mercury zinc selenide (HgZnSe2) in Pmn2_1 / r2SCAN with spin–orbit coupling (remark: The undoped crystal's own electrons and holes change the coefficient by 10 μV/K or more up to 10¹⁸ per cm³ at 600 K and up to 10¹⁹ at 900 K, and the second set's often at heavier doping and lower temperature too. Those values, of which some even have their sign reversed, hang on the gap, and on giving electrons and holes the same relaxation time. r2SCAN usually makes a gap too narrow. HSE06 gives these bands a gap of 0.81 eV) / c-axis electrical conductivity per relaxation time σ/τ of the undoped material at 300 K: 0.0016 ×10¹⁸ per Ω m s / c-axis electrical conductivity per relaxation time σ/τ of the undoped material at 600 K: 0.10 ×10¹⁸ per Ω m s / c-axis electrical conductivity per relaxation time σ/τ of the undoped material at 900 K: 0.51 ×10¹⁸ per Ω m s
AuSn intermetallic in P2_1/m / r²SCAN / percentage change in lattice constant a for a volume change of 1%: 0.08 / axial strain εb (%) at a volume strain of 1%: 0.64 / relative change in cell parameter c (%) for a relative volume change of 1%: 0.19
Cr(BF4)2 in C2/c / r2SCAN+U and HSE06 / static dielectric constant: 4.1
barium iron nitride (BaFeN2) in C2/c / r²SCAN / average phonon wavenumber: 302 cm⁻¹ / Debye temperature from the mean phonon frequency: 580 K / largest phonon DOS gap: 49 cm⁻¹ / zero-point energy correction: 56.2 meV/atom / specific heat at constant volume at 298 K: 0.364 J/g·K
yttrium magnesium selenide (Y4MgSe7) in Cm / r2SCAN+rVV10 / spontaneous polarization Ps: 23.4 μC cm⁻² / ferroelectric switching barrier (upper bound): 26.0 meV/atom / upper bound to the double-well depth of the polar distortion: 10.0 meV/atom / upper limit on the intrinsic ferroelectric switching field Esw: 29.3 MV/cm / excess energy of the non-polar reference phase over the polar crystal: 10.0 meV/atom
Rb2Be2Si2O7 in Pnn2 / r²SCAN / E_hull: 2 meV/atom / E_coh: 5.76 eV atom⁻¹ / ρ: 3.11 g/cm3; vs expt.: density = 3.2 g/cm³ (single crystal)
nickel rhodium fluoride (NiRhF6) in R-3 / r2SCAN+U and HSE06 / maximum polar-mode LO frequency ωLO: 667 cm⁻¹
RhPtSb2 in P-3m1 / PBEsol with spin–orbit coupling / ħω_p,a: 6.1 eV / ħω_p,c: 5.5 eV
zinc sulfide (ZnS) in P3m1 / r²SCAN / strongest infrared line wavenumber: 273 cm⁻¹ / intensity of the strongest infrared line: 337 km/mol / total infrared absorption intensity: 536 km/mol / maximum polar-mode LO frequency ωLO: 343 cm⁻¹; vs expt.: ZnS (zincblende, F-43m): zone-centre LO phonon = 350 cm⁻¹ (298 K, Raman scattering)
CuAsO3 in R-3, mobile electrons / HSE06 with spin–orbit coupling / maximum S²σ/τ at 300 K: 2.1 ×10¹⁰ W/(m K² s) / maximum S²σ/τ at 600 K: 5.6 ×10¹⁰ W/(m K² s) / maximum S²σ/τ at 900 K: 10 ×10¹⁰ W/(m K² s)
W2SeS3 in P-6m2 / HSE06 with spin–orbit coupling / intrinsic thermopower at 600 K: -291 uV/K / intrinsic thermopower at 900 K: -232 uV/K
barium tantalum oxide (BaTa2O6) in Pmma, p-type carriers / r2SCAN with spin–orbit coupling / thermopower S with 1e+18 carriers/cm³ at 600 K: 800 uV/K / thermopower S with 1e+19 carriers/cm³ at 600 K: 602 uV/K / thermopower S with 1e+20 carriers/cm³ at 600 K: 404 uV/K / thermopower S with 1e+21 carriers/cm³ at 600 K: 205 uV/K
CsAsOF4 in P2_1/c, at 300 K / r²SCAN / phonon frequency below which 50% of the heat is carried: 29 cm⁻¹ / phonon frequency below which 90% of the heat is carried: 365 cm⁻¹
BaPt(SO4)2 in C2/m / r²SCAN / vib. free energy (50 K): 88 meV/atom / vib. free energy (100 K): 85 meV/atom / vib. free energy (200 K): 73 meV/atom / vib. free energy (298 K): 54 meV/atom / vib. free energy (600 K): -34 meV/atom / vib. free energy (1000 K): -202 meV/atom
clinopyroxene CaMgGe2O6 / r²SCAN / static dielectric constant: 8.9
MgGaAlTe4 in I-4 / r2SCAN+rVV10 / NN Al–Te separation: 2.63 Å / NN Ga–Te separation: 2.63 Å / NN Mg–Te separation: 2.80 Å
cesium palladium sulfide (Cs2Pd3S4) in Fmmm, at 300 K / r2SCAN+rVV10 / median group velocity vg of the heat carriers in the most thermally resistive direction: 0.93 km s⁻¹ / median τ of heat-carrying phonons along the direction of lowest κ: 19 ps
Be2TeSe in I-42d, p-type carriers / r2SCAN with spin–orbit coupling / thermopower S with 1e+18 carriers/cm³ at 900 K: 644 uV/K / thermopower S with 1e+19 carriers/cm³ at 900 K: 447 uV/K / thermopower S with 1e+20 carriers/cm³ at 900 K: 257 uV/K / thermopower S with 1e+21 carriers/cm³ at 900 K: 108 uV/K
barium strontium molybdenum oxide (BaSrMo2O8) in I-4m2 / r²SCAN / one-dimensional rms displacement of Ba atoms at 0 K: 0.038 Å / one-dimensional rms displacement of Sr atoms at 0 K: 0.044 Å / one-dimensional rms displacement of Mo atoms at 0 K: 0.039 Å / one-dimensional rms displacement of O atoms at 0 K: 0.071 Å
rubidium vanadium bromide (RbVBr3) in P6_3cm, at 300 K / r2SCAN+U+rVV10 / median free path ℓ of the phonons that carry heat: 2.1 nm / median heat-carrier speed: 1.3 km s⁻¹ / median lifetime of the phonons responsible for heat conduction: 1.6 ps
monoclinic As2Se3 in P21/c / r2SCAN with spin–orbit coupling / intrinsic carrier density at 900 K: 3.1e+16 cm^-3
scandium niobium iridium antimonide (ScNbIr2Sb2) in Pmn2_1 / r²SCAN / second-order elastic constant C11: 262 GPa / second-order elastic constant C12: 104 GPa / second-order elastic constant C13: 116 GPa / second-order elastic constant C22: 258 GPa / second-order elastic constant C23: 114 GPa / second-order elastic constant C33: 252 GPa
lanthanum manganese oxide (La3MnO6) in Cmc2_1 / r2SCAN+U and HSE06 / peak electromechanical coupling k² of the shear thickness mode: 0.1 % / largest effective transverse piezoelectric coefficient of a clamped film: 0.32 C/m² / maximum piezoelectric energy-harvesting figure of merit (FOM): 0.57 GPa
Lu(OH)2Cl in P21/m, electrons / r2SCAN with spin–orbit coupling / thermopower S with 1e+18 carriers/cm³ at 300 K: -500 uV/K / thermopower S with 1e+19 carriers/cm³ at 300 K: -305 uV/K / thermopower S with 1e+20 carriers/cm³ at 300 K: -130 uV/K / thermopower S with 1e+21 carriers/cm³ at 300 K: -42 uV/K